First-principles data

Task: estimate the r2SCAN+rVV10 result for monoclinic IrRh2P3I5Cl in Cm (remark: doubtful: it includes the strain energy of another functional's geometry).
Answer: mixing energy relative to Rh3P3I5Cl and Ir3P3I5Cl in the P31m structure -2.089 meV per atom